Relaxed structures from a DFT study of atomic H adsorbed on Al-terminated RuAl(100) precovered with 13.0 F per nm²

They can include metastable forms and reference structures, such as a clean host or a free molecule. Learned potentials proposed many of the starting structures, and made any amorphous part.

A slab (Al48F14HRu36), relaxed in rev-vdW-DF2 with the first 48 atoms held:
99
Lattice="10.7907 0 0 -4.1503 9.9606 0 0 0 25" pbc="T T F"
Al 0 0 6
Al 4.15 0.83 6
Al 8.3 1.66 6
Al 1.66 2.49 6
Al 5.81 3.32 6
Al -0.83 4.15 6
Al 3.32 4.98 6
Al 7.471 5.81 6
Al 0.83 6.64 6
Al 4.98 7.471 6
Al -1.66 8.3 6
Al 2.49 9.131 6
Ru 2.075 0.415 7.496
Ru 6.225 1.245 7.496
Ru -0.415 2.075 7.496
Ru 3.735 2.905 7.496
Ru 7.886 3.735 7.496
Ru 1.245 4.565 7.496
Ru 5.395 5.395 7.496
Ru -1.245 6.225 7.496
Ru 2.905 7.056 7.496
Ru 7.055 7.886 7.496
Ru 0.415 8.716 7.496
Ru 4.565 9.546 7.496
Al 0 0 8.993
Al 4.15 0.83 8.993
Al 8.3 1.66 8.993
Al 1.66 2.49 8.993
Al 5.81 3.32 8.993
Al -0.83 4.15 8.993
Al 3.32 4.98 8.993
Al 7.471 5.81 8.993
Al 0.83 6.64 8.993
Al 4.98 7.471 8.993
Al -1.66 8.3 8.993
Al 2.49 9.131 8.993
Ru 2.075 0.415 10.489
Ru 6.225 1.245 10.489
Ru -0.415 2.075 10.489
Ru 3.735 2.905 10.489
Ru 7.886 3.735 10.489
Ru 1.245 4.565 10.489
Ru 5.395 5.395 10.489
Ru -1.245 6.225 10.489
Ru 2.905 7.056 10.489
Ru 7.055 7.886 10.489
Ru 0.415 8.716 10.489
Ru 4.565 9.546 10.489
Al 10.777 0.024 11.924
Al 5.83 3.308 11.891
Al 3.292 4.984 11.924
Al -1.642 8.287 11.891
Al 4.135 0.841 11.998
Al 8.296 1.652 11.971
Al 1.698 2.465 12.031
Al -0.858 4.169 12.012
Al 7.437 5.833 12.026
Al 0.836 6.647 11.971
Al 5.019 7.445 12.023
Al 2.488 9.132 12.03
Ru 2.029 0.262 13.497
Ru 6.211 1.326 13.481
Ru -0.432 2.059 13.461
Ru 3.859 3.008 13.497
Ru 7.801 3.71 13.477
Ru 1.254 4.588 13.461
Ru 5.296 5.217 13.52
Ru -1.253 6.312 13.477
Ru 2.928 6.995 13.48
Ru 7.181 8.045 13.521
Ru 0.335 8.698 13.48
Ru 4.63 9.548 13.48
Al -0.849 4.163 14.843
Al 2.497 9.126 14.829
Al 1.66 2.49 14.937
Al 5.021 7.442 14.905
Al 4.143 0.835 15.024
Al 7.446 5.828 14.999
Al 8.315 1.611 15.055
Al 0.882 6.646 15.056
Al 0 0.208 15.37
Al 3.127 4.901 15.37
Al 5.849 3.343 15.712
Al -1.666 8.257 15.713
F 9.306 0.677 16.336
F 0.914 1.526 16.281
F 4.792 1.956 16.346
F 2.266 3.547 16.281
F 6.909 4.709 16.342
F 2.121 6.087 16.339
F -2.52 6.754 16.343
F -0.791 9.765 16.346
F 7.259 2.289 16.365
F 4.528 4.482 16.446
F -0.152 7.36 16.365
F -3.224 9.039 16.449
F -0.849 4.164 16.526
H 5.095 7.387 16.506
F 2.348 9.222 16.504
